Simulation summary

1. CrAc2O6 (space group C2/c): r2SCAN meta-GGA valence-band separation Ev1 − Ev2 0.00 eV
2. CuRh2Ba (space group R3m): r2SCAN meta-GGA principal component of the electric field gradient at the barium site -15.9 ×10²¹ V/m², quadrupole asymmetry parameter for barium 0.00, abs(CQ) for Ba 90.5 MHz, highest Ba NQR frequency 45.2 MHz, principal component of the electric field gradient at the copper site 5.07 ×10²¹ V/m², quadrupole asymmetry parameter for copper 0.00
3. BiRbGeSe3 (space group P21/m): r²SCAN+rVV10 nearest-neighbour Ge–Se distance 2.45 Å, nearest-neighbour Bi–Se distance 2.89 Å, nearest-neighbour Rb–Se distance 3.46 Å
4. Zn7AuAg2 (space group Cm): r2SCAN meta-GGA bare conduction-electron plasma energy Ep 7.24 eV, lowest bare plasma energy over all polarisations 6.88 eV, lowest volume plasmon energy Ep 10.42 eV, plasmonic quality factor −ε1/ε2 at 633 nm 0.77, solar absorptance αs (opaque) 23 %, T_lum (film thickness 10 nm) 19 %